DFT results

Within r²SCAN, LaPd$_{2}$Be$_{2}$C [I4/mmm, no. 139] is found to have a crystallographic density D$_{x}$ of 7.10 g/cm^3, an energy relative to competing phases of 115 meV per atom, a cohesive energy (E$_{coh}$) of 5.03 eV/atom and a DOS at the Fermi level of 0.21 per eV per atom.
Within r²SCAN, mercury hydroxyfluoride [P2$_{1}$2$_{1}$2$_{1}$, no. 19] is found to have a crystallographic density D$_{x}$ of 7.69 g/cm^3, an energy relative to competing phases of -25 meV per atom and a cohesive energy (E$_{coh}$) of 2.77 eV/atom.
Within r²SCAN, Rb2TeI2Cl4 [C2/m] is found to have a crystallographic density D$_{x}$ of 3.51 g/cm^3, an energy relative to competing phases of 13 meV per atom and a cohesive energy (E$_{coh}$) of 2.55 eV/atom.
Rb2GeF6 [P-3m1] was studied in r²SCAN, where its crystallographic density D$_{x}$ equals 4.23 g/cm^3 and its cohesive energy (E$_{coh}$) equals 4.19 eV/atom.
Li$_{4}$Ni$_{3}$Zn$_{3}$ [R-3m, no. 166] was studied in r²SCAN, where its crystallographic density D$_{x}$ equals 5.45 g/cm^3, its cohesive energy (E$_{coh}$) equals 2.58 eV/atom and its DOS at the Fermi level equals 0.439 per eV per atom.
Within r²SCAN+rVV10, tantalum digermanide [I4/mcm, no. 140] is found to have a crystallographic density D$_{x}$ of 10.14 g/cm^3, an energy relative to competing phases of 266 meV per atom, a cohesive energy (E$_{coh}$) of 5.46 eV/atom and a DOS at the Fermi level of 0.56 per eV per atom. In the lab, TaGe2 (CrSi2 type, P6222) shows a density of 11.392 g/cm³ (X-ray density).
Ni2TaTe3 [P21/m] was studied in r²SCAN+rVV10, where its crystallographic density D$_{x}$ equals 8.28 g/cm^3, its energy relative to competing phases equals 0 meV per atom, its cohesive energy (E$_{coh}$) equals 4.66 eV/atom and its DOS at the Fermi level equals 0.38 per eV per atom.
Within r²SCAN, BaMgSbAs [P4/nmm, no. 129] is found to have a crystallographic density D$_{x}$ of 5.03 g/cm^3, a cohesive energy (E$_{coh}$) of 3.33 eV/atom and a DOS at the Fermi level of 0.105 per eV per atom.
RuSi$_{4}$P$_{4}$ [P1, no. 1] was studied in r²SCAN, where its crystallographic density D$_{x}$ equals 3.70 g/cm^3, its energy relative to competing phases equals -76 meV per atom and its cohesive energy (E$_{coh}$) equals 4.69 eV/atom.
Within r²SCAN+rVV10, vulcanite cupric telluride (no spin) is found to have a crystallographic density D$_{x}$ of 6.99 g/cm^3, a cohesive energy (E$_{coh}$) of 3.39 eV/atom and a DOS at the Fermi level of 0.355 per eV per atom. In experiments on CuTe (Pmmn), the density is 7.1 g/cm³ and the cohesive energy is 578 kJ/mol (heats of formation).
Within r²SCAN+rVV10, brannerite-type zinc metavanadate is found to have a crystallographic density D$_{x}$ of 4.51 g/cm^3, an energy relative to competing phases of -16 meV per atom and a cohesive energy (E$_{coh}$) of 5.55 eV/atom. Measurements on ZnV2O6 (C2) find a density of 4350 kg/m³.
cupric sulfide [Amm2, no. 38] was studied in r²SCAN, where its crystallographic density D$_{x}$ equals 4.73 g/cm^3, its cohesive energy (E$_{coh}$) equals 3.70 eV/atom and its DOS at the Fermi level equals 0.281 per eV per atom. Measurements on CuS (P63/mmc) find a cohesive energy of 3.473 eV per atom (standard enthalpy of atomisation at 298 K). Measurements on CuS (covellite, P63/mmc) find a density of 4.8 g/cm³.